{"formula": "rhombohedral NiSnSb2", "sg": "R3m", "xc": "r2SCAN", "remark": "doubtful: it includes the strain energy of another functional's geometry", "ΔHf [eV per atom]": 0.1}
{"formula": "orthorhombic AsTaSe4", "sg": "Cmmm", "xc": "PW91", "remark": "doubtful: it includes the strain energy of another functional's geometry", "ΔHf [eV per atom]": -0.2}
{"formula": "orthorhombic La2ZnPbSi2", "sg": "Imm2", "xc": "PBEsol", "ΔHf [eV per atom]": -0.5}
{"formula": "TiNF", "sg": "F-43m", "xc": "PBE", "remark": "doubtful: it includes the strain energy of another functional's geometry", "ΔHf [eV per atom]": -1.8}
{"formula": "tetragonal Sr2AlNbO6 (strontium aluminum niobate)", "sg": "P4/mmm", "xc": "PBE", "ΔHf [eV per atom]": -2.9}
{"formula": "L10 NiFe", "sg": "P4/mmm", "xc": "optB88-vdW", "remark": "doubtful: it includes the strain energy of another functional's geometry", "ΔHf [eV per atom]": -0.1}
{"formula": "tetragonal KLaRu2Se6", "sg": "P4/mmm", "xc": "r2SCAN", "remark": "doubtful: it includes the strain energy of another functional's geometry", "ΔHf [eV per atom]": -0.7}
{"formula": "trigonal SrHfI2", "sg": "P-3m1", "xc": "r2SCAN", "remark": "doubtful: it includes the strain energy of another functional's geometry", "ΔHf [eV per atom]": -0.5}